First-principles data

At the PBE+U level, kalininite (zinc thiochromite) (remark: the highest polar mode's) shows a TO phonon at Γ of 360 cm⁻¹.
According to optB86b-vdW, rocksalt lithium bromide (space group Fm-3m) has a TO phonon at Γ of 175 cm⁻¹. Experiment gives it a zone-centre TO phonon of 170.9 cm⁻¹ (300 K).
According to PET-MAD, harmonic, on a structure that the potential relaxed and DFT didn't, rocksalt rubidium iodide has a TO phonon at Γ of 75.7 cm⁻¹. In experiments on RbI (Fm-3m), the zone-centre TO phonon is 75 cm⁻¹ (infrared reflectivity oscillator fit).
According to r2SCAN meta-GGA, stibnite antimony trisulfide (space group Pnma) (remark: the highest polar mode's) has a TO phonon at Γ of 347 cm⁻¹.
At the B3LYP level, wittichenite (BiCu3S3) (remark: the highest polar mode's) shows a TO phonon at Γ of 327 cm⁻¹.
At the GGA-PBEsol level, perovskite rubidium cobalt fluoride (remark: the highest polar mode's) shows a TO phonon at Γ of 371 cm⁻¹.
According to revTPSS, cubic potassium tantalate (space group Pm-3m) (remark: the highest polar mode's) has a TO phonon at Γ of 527 cm⁻¹.
According to revPBE+D3, rock-salt KBr (space group Fm-3m) has a TO phonon at Γ of 114 cm⁻¹. In the lab, it shows a zone-centre TO phonon of 114 cm⁻¹.
At the GGA-PBEsol level, rock-salt MgS (space group Fm-3m) shows a TO phonon at Γ of 242 cm⁻¹. Measurements on MgS (Fm-3m) find a zone-centre TO phonon of 251 cm⁻¹ (NaCl type).
According to r2SCAN-L, alpha-CsCl (space group Pm-3m) has a TO phonon at Γ of 96.6 cm⁻¹. Experiment gives CsCl (Pm-3m) a zone-centre TO phonon of 99 cm⁻¹ (infrared reflectivity oscillator fit).
According to r2SCAN meta-GGA, cubic cadmium fluoride has a TO phonon at Γ of 224 cm⁻¹. Experimentally, CdF2 (Fm-3m) has a zone-centre TO phonon of 202 cm⁻¹ (fluorite, single crystal, 295 K).
At the revPBE+D3 level, monoclinic potassium lutetium tungstate (space group C2/c) (remark: the highest polar mode's) shows a TO phonon at Γ of 898 cm⁻¹.